{"formula": "C2 Cu1 N2 S2", "sg": "P-1", "case": "two-dimensional crystal, 2 layers", "xc": "PBE+D3(BJ)", "remark": "not the ground state", "ionisation energy [eV]": 5.84}